compound	symmetry	case	observed	method	remark	result
Hf2W2C3Si	P63/mmc	Nb substituting for W, 25% Nb	-	LAK	-	DOS within ~0.4 eV of EF 0.323 states/eV per atom
ScMoO4F	C2/m	(001)-oriented surface, 14.8 Å thick film	-	GGA-PBEsol	-	E_surf 0.4 J/m²
perovskite zinc metagermanate	Pnma	(001)-oriented surface, 7.5 Å thick film	-	HSEsol	-	calculated lowest direct bandgap 3.125 eV
Ti2WNi	P4/mmm	(110)-oriented surface, 6.6 Å thick film	-	r²SCAN	-	DOS within ~0.2 eV of EF 1.333 states/eV per atom
WMoSSe2Te	P3m1	neutral S-on-W antisite (next to 6 Se), 48-atom cell	-	rVV10	-	calculated energy separation between the highest filled and lowest empty states 0.000 eV
S	P3221	-	S (S8 molecular solid, Fddd): density = 2.07 g/cm³ (298 K)	r2SCAN+D3(BJ)	-	a-axis lattice constant 4.437 angstrom; unit-cell parameter c 4.396 angstrom; ρ_calc 2.131 g/cm3; average nearest-neighbor distance ⟨dNN⟩ 2.069 angstrom; mean bond length at the S site for 2-fold coordination 2.069 angstrom
K2SiAs2	Ibam	point defect Ga_Si, 1 out of 10	-	GGA-PBEsol	-	calculated largest gap near EF 0.992 eV; calculated energy separation between the highest filled and lowest empty states 0.000 eV
CoRuCuAl3	I4/mmm	-	-	r²SCAN	doubtful: the average over energy may be far from the value at the Fermi level itself, and can even change the other way	DOS within ~0.4 eV of EF 0.305 states/eV per atom
akimotoite (magnesium metasilicate)	R-3	point defect Ta_Mg, 1 out of 8	-	optB88-vdW	-	net magnetic moment of the simulation cell (spin only) 3.001 μB; maximum atom-resolved spin moment 1.915 μB
SrNi3Al2	P6/mmm	point defect Zn_Al, 1 out of 12	-	GGA-PBEsol	-	energy of substitution 0.6 eV
Sn4GeS4Se6	P3m1	Bi substituting for Sn (site 2 of 4), 1 in 12	-	r2SCAN+D3(BJ)	-	energy of substitution 1.2 eV
Zr3Fe2Ir	P4/mmm	point defect Ag_Ir, 1 out of 4	-	HSEsol	doubtful: the cell isn't fully relaxed	DOS within ~0.4 eV of EF 0.534 states/eV per atom; spin polarisation of the electronic states near the Fermi level -1.59 %; net magnetic moment of the simulation cell (spin only) 11.13 μB; maximum atom-resolved spin moment 2.751 μB